Simulation summary

GeSi$_3$ [R3m] by MACE-MPA-0 (machine-learned potential) → volume per atom 21.1 A^3/atom
Sr$_2$NbTiO$_6$ [P4/mmm] by DFT-r2SCAN → ρ 5.429 g cm⁻³, average nearest-neighbor distance 2.150 Å, a 5.621 Å, c-axis length 3.989 Å, average of the 6 shortest interatomic distances from the Ti site 1.985 Å
ScGaN$_2$ [Pna2$_1$] by DFT-PBEsol → enthalpy of formation -1.15 eV atom⁻¹
FeAlNAs [P3m1] by DFT-PBE (remark: not the ground state) → density of states N(E) averaged over approximately E$_F$ ± 0.2 eV 0.822 states/eV per atom, mean magnitude of the group velocity on the Fermi surface 3.000 10⁵ m/s, near-E$_F$ spin polarization -48.06 %, largest local spin magnetic moment μ$_{spin}$ 3.193 μB
TaNb$_3$S$_4$Se$_4$ [P3m1] by PBE+D3(BJ) (remark: doubtful) → density of states N(E) averaged over approximately E$_F$ ± 0.4 eV 0.687 states/eV per atom
SrV$_2$F$_{10}$ [C2] by DFT-r2SCAN → largest local spin magnetic moment μ$_{spin}$ 0.960 μB
CoPdBr4, sheet, on the lattice of CoNiBr4 by DFT-PBEsol → density of states N(E) averaged over approximately E$_F$ ± 0.2 eV 1.369 states/eV per atom, near-E$_F$ spin polarization -42.14 %, largest local spin magnetic moment μ$_{spin}$ 2.334 μB
Pb$_2$Ge$_3$C$_5$ [C2] by DFT-PBEsol → volume per atom 14.4 A^3/atom